Computed values

Within ωB97X-D3(BJ), gaseous TiCl3Br (name: bromotrichlorotitanium) is found to have a distance from central Ti to ligand Cl of 2.156 Å, an interatomic distance d(Ti-Br) of 2.303 Å, an angle between the Ti–Br and Ti–Cl bonds of 109 deg and a bond angle ∠(Cl–Ti–Cl) of 110 deg.
the product complex of the gas-phase protolysis TiCl4 + N2H4 → Ti(NH2NH)Cl3 + HCl (singlet) was studied in ωB97X-D3(BJ), where its Ti-Cl bond length (bond that breaks during the reaction) equals 4.30 Å, its Mayer bond order (MBO) of the Ti–Cl bond cleaved during the reaction equals 0.00, its H-N bond length (bond that breaks during the reaction) equals 2.02 Å, its Mayer bond order (MBO) of the H–N bond cleaved during the reaction equals 0.04, its distance between the Ti and N atoms that become bonded in the reaction equals 1.88 Å and its Mayer bond order for the titanium–nitrogen bond established in the course of the reaction equals 1.45.